First-principles data

At the r2SCAN ΔSCF level, Sn on Si's site next to interstitial N in diamond cubic Si (Fd-3m) (charge +1, atom: Sn with 5 Si at 2.55 to 3.22 Å, part of the defect) (remark: such values missed their lab check, which had only other elements; one k-point can split like atoms by about 0.3 eV) shows a ΔEB(Sn 3d) relative to Sn_Si (q = 0) of 0.59 eV, an initial-state contribution to the Sn 3d core-level shift relative to substitutional Sn on the Si site in charge state 0 of 0.66 eV and a final-state relaxation contribution to the Sn 3d BE shift (reference: Sn on the Si sublattice at charge 0) of -0.07 eV.
At the r2SCAN meta-GGA level, a Zn atom (bonded to 5 O; 3.97 Å from the defect) at interstitial H (charge -1; as a hydroxyl; nearest metals In at 2.5 Å, Zn at 2.7 Å, In at 2.7 Å, In at 2.8 Å and Zn at 3.1 Å) in amorphous multicomponent oxide with In, Ga and Zn cations in a mole ratio of 3:1:1 (remark: such values missed their lab check; a learned potential made the glass; it may ionize in a larger cell; metals trap two of the electrons, and in HSE06 such forms are almost never as stable as charge +1) shows a zinc-67 quadrupolar coupling C_Q of -18.2 MHz and an asymmetry parameter η of the electric field gradient tensor of 0.75.
According to r2SCAN ΔSCF on HSE06 geometries, an O atom (bonded to 2 Si at 1.61 to 1.63 Å with an angle of 137°; 3.0 Å into the amorphous SiO2 from the SiO2/HfO2 interface nearest the channel's lower face) in a stack of HfO2/SiO2 on Si(001) (model 2) (remark: atoms' shifts narrowly missed their lab check; one small model of the interface) has a ΔBE(O 1s) vs. the interior mean of the a-SiO2 on the channel's top surface of -0.50 eV.
According to r2SCAN meta-GGA, the B–C complex (B_Si–C_N) in β-trisilicon tetranitride (charge +1, C1 symmetry, local vibrational mode: the 3rd highest of 3, in a phonon gap) (remark: its lab check passed, but had no case like this) has a vibrational frequency in the harmonic approximation of 806 cm-1, a harmonic vibrational wavenumber after ¹²C → ¹³C isotopic substitution of the defect's C of 788 cm-1 and a harmonic vibrational frequency with one ¹⁴N atom 1.56 Å from the defect's C replaced by ¹⁵N of 801 cm-1.
At the rev-vdW-DF2 level, the reaction Ni(iPr-amd)2(g) + SiH2Cl2(g) → NiSi(s) + 2 CH3CH(CH3)NCCH2(g) + 2 CH3CN(g) + C2H2(g) + 4 H2(g) + 2 HCl(g) (iPr-amd: N,N'-diisopropylacetamidinate) (remark: this method missed its lab check, putting depositions too far uphill) shows a ZPE-uncorrected reaction energy (electronic energies only) of 9.02 eV, a reaction free energy at 200 °C with each gas at 1 bar of 1.19 eV, a reaction free energy at 300 °C with each gas at 1 bar of -0.16 eV and a reaction free energy at 400 °C with each gas at 1 bar of -1.52 eV.
At the RPBE//rev-vdW-DF2 level, the reaction Ti(NH2)CpCl* → TiCp(NH)Cl* + H* on N/Ti-terminated TiN(100) (remark: this method puts whole depositions too far uphill) shows a reaction energy for separately adsorbed reactants and products of 0.42 eV.
According to r2SCAN meta-GGA, an O atom (bonded to 4 Ga; to 3 Ga without the defect; 2.92 Å from the defect) at an O vacancy (charge 0; the missing O was bonded to 3 Ga; nearest metals Ga at 1.4 Å, Ga at 1.5 Å, Ga at 2.1 Å, Ga at 3.2 Å and Ga at 3.3 Å) in Ga-Zn-O in the amorphous phase (Ga:Zn at. ratio 5:1) (remark: not checked against measurements; a learned potential made the glass; with the core hole its sign may differ) has an initial-state O 1s core-level binding energy shift relative to the O average in the defect-free film of 0.37 eV and an initial-state oxygen 1s core-electron binding energy minus that of the same atom without the defect of 0.33 eV.
At the r2SCAN meta-GGA level, SrCu2Si2 (#139) (remark: not checked against measurements) shows a (ħω_p,a)² of 29.7 eV² and a square of the intraband plasma energy along the c axis of 42.3 eV².